crystal	case	theory	remark	principal ²⁷Al hyperfine value (smallest in size) [MHz]	principal ²⁷Al hyperfine value (middle in size) [MHz]	principal ²⁷Al hyperfine value (largest in size) [MHz]
AlN	Hf$_\text{Al}$-Ge$_\text{Al}$ complex, charge +1, spin 1/2, about C1 symmetry, nucleus: Al with 4 N at 1.87 to 1.90 Å, 3.15 Å from the atom with the most spin	HSE	this charge is never the stable one; the isotropic part lacks core polarization	16.7	17.1	21.3
corundum (Al$_2$O$_3$)	Cu$_\text{i}$-La$_\text{Al}$ complex, charge +3, spin 1, about C1 symmetry, nucleus: Al with 6 O at 1.80 to 1.98 Å and 1 Cu at 2.27 Å, 2.27 Å from the atom with the most spin	HSE	the isotropic part lacks core polarization	-4.80	-6.64	-6.72